Formula, Space group, Case, expt., Functional, Remark, Result
rhombohedral ordered Sn0.4Si0.2Ge0.4, #160, -2.4% biaxial strain parallel to (0001), -, SevenNet-0 (machine-learned potential), -, volume 27.2 Å³/atom
hexagonal Hf6ZnBi2, #189, -, -, HSEsol, -, volume 21.4 Å³/atom
orthorhombic Zr8Co3Cu, #21, -, -, r2SCAN meta-GGA, -, volume 18.4 Å³/atom
orthorhombic Sc3Ti3Rh4In6, #38, at the lattice parameters of Hf3Sc3Rh4In6, -, DFT (PBEsol), -, density of states within about 0.4 eV of the Fermi level 0.672 states/eV per atom
hexagonal SrLiSb, #194, -, -, DFT (PBEsol), -, lowest optical phonon at the zone centre (negative if imaginary) 70.67 cm⁻¹
monoclinic Sb3N5, #15, -, -, vdW-DF2, -, volume 18.9 Å³/atom
monoclinic AlNbO4, #13, -, "AlNbO4 (C2/m): static permittivity = 12 (ceramic, at microwave frequency)", DFT (PBEsol), -, static dielectric constant 22.6
rhombohedral Hf7Co6, #166, -, -, MACE-MPA-0 (machine-learned potential), -, formation energy -0.30 eV/atom
monoclinic AgAl2S3I, #8, -, -, TASK, -, electron effective mass 0.32 m_e
trigonal NaLi2YP2, #164, -, -, DFT (PBEsol), -, volume 17.2 Å³/atom
rhombohedral Li3In2, #166, +1% biaxial strain parallel to (0001), -, LAK, -, calculated band gap 0.00 eV
orthorhombic Y2TiN3, #65, -, -, MACE-MPA-0 (machine-learned potential), -, lowest optical phonon at the zone centre (negative if imaginary) -236.1 cm⁻¹
tetragonal TiPdSi2, #123, +2% biaxial strain parallel to (001), -, r2SCAN meta-GGA, -, strain normal to the (001) plane -2.209 %
cubic TiAu, #221, at the lattice parameters of WAu, -, DFT (PBEsol), doubtful, density of states within about 0.2 eV of the Fermi level 1.361 states/eV per atom
orthorhombic SiSe2, Ibam, -1.5% biaxial strain in the (001) plane, -, MACE-MPA-0+D3(BJ) (machine-learned potential), -, lowest optical phonon at the zone centre (negative if imaginary) 49.77 cm⁻¹
rhombohedral YAgSeTe, #166, -, -, r²SCAN0, -, calculated smallest direct gap 3.623 eV
kesterite Cu2ZnSnSe4, #82, [100] axis strained uniaxially by -1%, -, DFT (PBEsol), -, "energy relative to the unstrained cell 0.308 meV/atom; uniaxial stress, positive in tension -0.408 GPa"
monoclinic CuBSSe, #9, at 8 gigapascals, -, M05-2X, -, calculated smallest direct gap 4.635 eV
zinc-blende MgSe, -, -, -, PBEsol+D3(BJ), -, hole mass (harmonic mean over directions) 0.496 m_e
Sr2MnWO6, P21/c, +1.6% biaxial strain in the (100) plane, -, DFT (PBEsol), not the ground state, magnetic moment 0.50 μB/atom
tetragonal Hf2IrSi2, #127, +4.5% [100]/[001] shear strain, -, HSE06 hybrid DFT, -, density of states within about 0.2 eV of the Fermi level 0.269 states/eV per atom
α-RuI3, #148, -, -, rVV10, -, volume 32.6 Å³/atom
monoclinic Ir2P3N, #4, -, -, SevenNet-l3i5 (machine-learned potential), doubtful: it relaxed to a cell whose proportions differ from the given one's by over 8%, formation energy -0.33 eV/atom
tetragonal K2CaH4, #139, -, -, SevenNet-0 (machine-learned potential), without LO-TO splitting, highest zone-center phonon 1356 cm-1